{"compound": "interstitial carbon close to the interface of SiO₂ with the (112̄0) face of 4H-SiC", "system": "0.8 Å into the amorphous SiO2 from interface 1, bonded to 1 C + 1 O at charge +2, bonded to 1 C + 1 O + 1 Si at charge 0", "method": "r²SCAN", "remark": "one site in one model; a metastable level in HSE06; the same calculation in HSE06 missed its lab check", "ε(+2/+1) − E_VBM, 4H-SiC [eV]": 1.58, "ε(+1/0) − E_VBM, 4H-SiC [eV]": 0.28}